DFT results

With DFT-r2SCAN, we obtain for the YS2 (001) surface [P21/c, no. 14] (11.6 Å slab) a surface energy of 0.8 J m-2.

Calculations on the TiIr5 (100) surface [Cmmm, no. 65] (7.6 Å slab) with optPBE-vdW (remark: doubtful: it includes the strain energy of another functional's geometry) yield a surface energy of 3.1 J m-2.